Computed values

w-BN (P63mc); TASK; calculated excess of the least direct gap over the band gap in TASK: 3.46 eV